Simulation summary

r²SCAN predicts that the (001) surface of MgZnAl2As2Te2 (P-421m) has an ionization potential (IP) of 5.37 eV.

r²SCAN predicts that the (110) Pt5Ta4Ge5 surface (I-4, No. 82) has an ionization potential (IP) of 4.75 eV.

r²SCAN predicts that the (010) VLaO4 surface (Cmce, No. 64) has an ionization potential (IP) of 7.20 eV.

r²SCAN gives the (110) W2ScTlO8 surface (C2/c, No. 15) an ionization potential (IP) of 7.60 eV.

r²SCAN+rVV10 predicts that the (100) ReLaO4F2 surface (P2_1/c, No. 14) has an ionization potential (IP) of 9.33 eV.

r²SCAN predicts that the (100) Be2SiS2Br4 surface (Ibam, No. 72) has an ionization potential (IP) of 6.45 eV.

r²SCAN predicts that the (010) surface of Ca2GaTaO6 (P21/c) has an ionization potential (IP) of 7.02 eV.

r²SCAN gives the (001) CuBiBr4 surface (P-1, No. 2) an ionization potential (IP) of 5.90 eV.

r²SCAN+rVV10 predicts that the (110) PdCs2Te2 surface (Pmmn, No. 59) has an ionization potential (IP) of 3.33 eV.

Measurements on SiO2 (amorphous) find an ionisation energy of 9.4 eV. r²SCAN predicts that the (0001) SiO2 surface (R-3m, No. 166) has an ionization potential (IP) of 8.42 eV.

r²SCAN gives the (001) HfC2N4 surface (Pbcn, No. 60) an ionization potential (IP) of 6.30 eV.

r²SCAN gives the (10-10) TaRbO3 surface (P6_3/mmc, No. 194) an ionization potential (IP) of 4.72 eV.